- Hf2Si2O5N2 with an amorphous structure, reaction Hf-N + H2 → Hf-H + H-N of one molecule with one Hf-N bond, at one 2.22 Å bond picked as typical, with the attacked Hf bonded to 3 O and 4 N, and the leaving N to 4 Hf at angles of 94°, 112° and 113° to the bond, at the transition state: r2SCAN+rVV10 (remark: a learned potential made the glass; other bonds change too; the attacked bond doesn't fully break) net charge on the attacked Hf by Bader partitioning 2.53 e, Bader charge on the leaving N atom -1.58 e, partial charge (Bader) on the attacking H of the molecule -0.55 e, AIM charge on the hydrogen atom being transferred 0.39 e